Computed values

Q: What does r2SCAN+rVV10 with HSE06 band edges give for N on As's site in Al2SbAs (P-4m2) (an ordered alloy, in the growth that favours it most, with chemical potentials relative to the elements of -2.87 eV for N and -0.74 eV for As) (remark: the defect may not keep this charge in a larger cell; not checked against measurements)?
A: The E_f(q = -1, E_F = E_VBM) is 4.26 eV and the E_f(q = -2, E_F = E_VBM) is 6.14 eV.